Simulation summary

formula; symmetry; case; functional; mean radial shift ⟨Δr⟩ of the defect's first neighbours (negative if inward) [Å]; maximum atomic displacement in the host lattice [Å]
VMoN2; P-3m1; neutral Mo antisite on the vanadium site (Mo_V), 36 atoms/cell; GGA-PBEsol; 0.047; 0.048
NiCu2Al3; P2/m; neutral Al vacancy (V_Al) (next to 4 Cu and 4 Ni), 24 atoms/cell; GGA-PBE; -0.035; 0.179
Hf7ZrC4N4; Fmm2; neutral C vacancy (V_C) (site 1 of 2), 32 atoms/cell; GGA-PBEsol; 0.075; 0.088
LaYNb2O8; C2; neutral Nb vacancy (V_Nb) (site 1 of 2), 24 atoms/cell; GGA-PBEsol; -0.511; 1.854
Mo4S5SeTe2; P3m1; neutral S vacancy (V_S) (site 4 of 5), 36 atoms/cell; PBE+D3(BJ); 0.077; 0.153
Ga2NP; R3m; neutral P antisite on the N site (P_N), 28 atoms/cell; GGA-PBEsol; 0.280; 0.315
rock salt aluminum arsenide; Fm-3m; neutral As antisite on the Al site (As_Al), 54 atoms/cell; r²SCAN; 0.028; 0.031
HfCoNiSi2; I-4m2; neutral Ni antisite on the Co site (Ni_Co), 25 atoms/cell; GGA-PBEsol; 0.010; 0.017
PbAl2SnO6; R3; neutral Sn vacancy (V_Sn), 40 atoms/cell; r²SCAN; 0.218; 0.387
Co3Ni3P2As4; Cm; neutral Co-on-P antisite (next to 3 Co and 2 Ni), 24-atom cell; GGA-PBEsol; 0.150; 0.326
WSiC2; P63mc; neutral W vacancy (V_W), 32 atoms/cell; GGA-PBE; 0.166; 0.475
Si3CGe2; P3m1; neutral Ge antisite on the Si site (Ge_Si) (next to 4 Ge), 24 atoms/cell; DFT-LDA; 0.034; 0.042
Hf4C3N; Pm-3m; neutral N vacancy (V_N), 32 atoms/cell; GGA-PBEsol; 0.081; 0.081
TaW2N3; P-6m2; neutral W vacancy (V_W), 24 atoms/cell; GGA-PBE; 0.046; 0.097
Ba2LaCu3O6; P4/mmm; neutral O vacancy (V_O) (5-fold site), 24 atoms/cell; GGA-PBEsol; -0.160; 0.160
WCr3O8; Cmmm; neutral O vacancy (V_O) (site 1 of 3), 24 atoms/cell; GGA-PBEsol; 0.100; 0.162
C11b Hf2Cu; -; neutral Cu vacancy (V_Cu), 27 atoms/cell; DFT-LDA; 0.010; 0.105
GeSi3O8; P2/m; neutral Ge vacancy (V_Ge), 72 atoms/cell; GGA-PBE; 0.044; 0.184
GeBi2Sb2Te7; P3m1; neutral Sb vacancy (V_Sb) (site 1 of 2), 36 atoms/cell; rVV10; -0.040; 0.135
GeSi13; R3m; neutral Si vacancy (V_Si) (site 1 of 13), 42 atoms/cell; GGA-PBEsol; -0.482; 1.117
SnSSe; P3m1; neutral Se vacancy (site 2 of 2), 24-atom cell; PBE+D3(BJ); 0.000; 0.645
Ti2VPt; Fm-3m; neutral Pt vacancy (Vac_Pt), 32 atoms/cell; GGA-PBEsol; -0.148; 0.148
Zr2Ge2SeS; P4mm; neutral Se vacancy (V_Se), 24 atoms/cell; DFT-LDA; -0.011; 0.060
GeSiO4; Cmmm; neutral Ge vacancy (V_Ge), 24 atoms/cell; GGA-PBE; 0.080; 0.139
Ba2SnTiO6; Amm2; neutral Ba vacancy, 30-atom cell; GGA-PBE; 0.066; 0.143
CaPd2Si2; I4/mmm; neutral Si vacancy (V_Si), 25 atoms/cell; GGA-PBEsol; 0.058; 0.123
Hf3ZrO8; I-42m; neutral Zr antisite on the Hf site (Zr_Hf) (site 1 of 2), 24 atoms/cell; GGA-PBEsol; 0.017; 0.018
zirconium dioxide (ZrO2); Pbcn; neutral Zr vacancy (V_Zr), 24 atoms/cell; GGA-PBE; 0.214; 0.422
Cd5S3Se2; R3m; neutral Cd vacancy (V_Cd) (site 2 of 5), 30 atoms/cell; GGA-PBEsol; -0.103; 0.309
InGaAlSb3; P3m1; neutral Al vacancy (V_Al), 24 atoms/cell; r²SCAN; -0.502; 2.047
TiW2B6; R-3m; neutral W vacancy (V_W), 36 atoms/cell; r²SCAN; -0.057; 0.133
SnWS2TeSe; P3m1; neutral Se vacancy, 24-atom cell; rVV10; 0.070; 0.425